Calculated properties

r2SCAN gives orthorhombic ordered In0.75Al0.25N [Amm2, orthorhombic] a lowest optical phonon at the zone centre (negative if imaginary) of 85.87 cm⁻¹, a mean lattice thermal conductivity at 300 K of 62.93 W/(m K) and a mean lattice thermal conductivity at 300 K with a single isotope of each element of 63.45 W/(m K). GFN1-xTB (tight binding) predicts that tetragonal ordered Sn0.3Si0.7 [I-4m2, tetragonal] (+3% axial strain along [110] at fixed cross-section) has an energy relative to the unstrained cell of 6.571 meV/atom and a uniaxial stress, positive in tension of 2.803 GPa. MS0 gives Be4IrIn [F-43m] (on the lattice of Be4IrAl) a calculated band gap of 0.23 eV. HSEsol predicts that wurtzite cadmium selenide [P63mc, hexagonal] has a calculated band gap of 1.49 eV. In experiments on CdSe (P63mc), the band gap is 1.74 eV (α, 298 K).